Simulation summary

According to harmonic transition-state theory on rev-vdW-DF2, the reaction Ru(EtCp)2* + H* → Ru(EtCp)* + EtCpH* on Al/Ru-terminated RuAl(110) (EtCpH: 1-ethylcyclopentadiene) (remark: this method missed its lab check on barriers; the path may rise further; only an estimate, as no saddle converged) has a log10 of the forward rate constant in s⁻¹ at 200 °C, per site at unit coverages of -7.1, a log10 of the forward rate constant in s⁻¹ at 300 °C, per site at unit coverages of -3.5, a log10 of the forward rate constant in s⁻¹ at 400 °C, per site at unit coverages of -1.0 and a log₁₀(k_−1/s⁻¹), reverse step, per site with θ = 1 for each reacting adsorbate, T = 300 °C of -15.1.